With HISS, we obtain for V_O with 2 added F near the a-HfO2/a-InGaZnO4 interface (2.0 Å into the a-InGaZnO4 from interface 2) (remark: one site in one model; not checked against measurements) an energy required to remove 2 F as free atoms, with the charge staying at 0 of 9.48 eV. Calculations on an O vacancy with added 2 F near the interface of amorphous Al2O3 on β-Ga2O3(-201) (1.1 Å into the β-Ga2O3 from interface 1) with HISS (remark: one site in one model; includes a wider rearrangement of the stack; not checked against measurements) yield an energy required to remove 2 F as free atoms, with the charge staying at +2 of 7.00 eV, a binding energy (positive if bound) relative to 2 free F atoms (Fermi level at the VBM of β-Ga2O3) of 7.00 eV and a binding energy (positive if bound) relative to 2 free F atoms (Fermi level at mid-gap of β-Ga2O3) of 7.00 eV. Calculations on an O vacancy with added 2 F near the interface of HfO2/SiO2 on Si(001) (model 2) (0.0 Å below the upper SiO2/Si(001) interface (interface 1), in the Si) with HSE06 (remark: one site in one model; not checked against measurements) yield an energy required to remove 2 F as free atoms, with the charge staying at 0 of 9.44 eV, a binding energy relative to 2 free F atoms (positive if bound), Fermi level at the VBM of Si of 9.44 eV, a binding energy relative to 2 free F atoms (positive if bound), Fermi level at mid-gap of Si of 9.44 eV and an E_bind (positive = bound) referenced to 2 F atoms in vacuum, EF = EC of Si of 9.44 eV. Calculations on a regular As–As bond carrying 2 additional F atoms, near the Al2O3/As-terminated In0.5Ga0.5As(001) interface (1.2 Å inside In0.5Ga0.5As from interface 2, where its bottom As-terminated (001) surface meets Al2O3) with HISS (remark: one site in one model; a lower state of another sort isn't counted; the passivant doesn't stay bonded at the defect; includes a wider rearrangement of the stack; not checked against measurements) yield an Eb(2 F), free-atom reference, positive if bound, EF = E_VBM + Eg/2 of In0.5Ga0.5As of 9.40 eV and an Eb relative to 2 isolated F atoms (Eb > 0 if bound), EF at the conduction band minimum of In0.5Ga0.5As of 10.06 eV. Calculations on an interfacial As-vacancy–2F complex at the Al2O3/GaAs(001) interface with Ga termination (1.7 Å beneath interface 1 in GaAs, upper cation-terminated (001) GaAs–Al2O3 interface) with HSE06 (remark: one site in one model; includes a wider rearrangement of the stack; not checked against measurements) yield an energy required to remove 2 F as free atoms, with the charge staying at -1 of 9.80 eV.